Simulation summary

r²SCAN gives K2Dy4Cu4Se9 (No. 12) a bulk modulus B of 51 GPa. r²SCAN gives YIr2B2 (No. 70) a bulk modulus B of 210 GPa. r2SCAN+rVV10 predicts that BaIr4Bi12 (Im-3) has a bulk modulus B of 86 GPa. r²SCAN gives Y6Mg5In (No. 65) a bulk modulus B of 47 GPa. r²SCAN predicts that MgNiCuZn (No. 216) has a bulk modulus B of 116 GPa. r2SCAN+U predicts that Na3Ni2RuO6 (No. 12) has a bulk modulus B of 122 GPa. r²SCAN predicts that NaBa4CuO4(CO3)2 (No. 121) has a bulk modulus B of 76 GPa. r²SCAN gives Cu2O(AsO4) (No. 7) a bulk modulus B of 72 GPa.